Simulation summary

Compound & System & Functional & Remark & Gibbs energy of activation at 25 °C taken as the largest increase from the reactants or any preceding minimum [kJ/mol] & log10 of the reaction rate per bond in 1/s from the Eyring equation at 25 °C with 1 M etchant \\
\hline
Si nitride Si-N scission by HF (Si(NH2)3-NH2 cluster, aqueous phase) & 3 additional explicit water molecules, 1 M etchant, associative mechanism & DLPNO-CCSD(T)/CBS//B3LYP-D4 plus ωB97M-V/SMD solvation & this method missed its lab check; ωB97M-V's Si-N barriers are far below those from measured etch rates & 17.4 & 9.7 \\